## carbon-bridged OSG (SiCOH) with bridging CH2:O = 1:3 (model Si32C16O48H32), one N2 molecule, lowest-energy interstitial site of one cell, centre 2.8 Å from the nearest pristine host atom, shortest contact with the host N···H 2.88 Å
r²SCAN+rVV10 results
remark: not checked against measurements; the glass is a bond-switching model
solution energy (from the free gas, negative if bound): -0.24 eV
zero-point correction to the solution energy: 0.02 eV

## Mo [Im-3m], interstitial S, most stable site, S next to 6 Mo, S taken from S2 gas
r²SCAN results
remark: not checked against measurements
solution energy (without zero-point energy): 3.35 eV
solution energy (with zero-point energy): 3.41 eV